Formula  Symmetry  Method  Formation enthalpy [eV atom⁻¹]
MoNiP2  P63/mmc  r2SCAN  -0.63
CuSn2Sb3  P3m1  r2SCAN  0.10
ZrTi₂O  Cmmm  r2SCAN  -1.56
Y2Sn  Pnma  r2SCAN  -0.70
CdIn₂GeN₄  I-42m  r2SCAN  -0.09
Ge₃AsP₂  C2/m  rev-vdW-DF2  -0.02
ordered Mg₀.₂Zn₀.₈Se  P3m1  r2SCAN  -0.96
Zr3N2  R-3c  r2SCAN  -1.58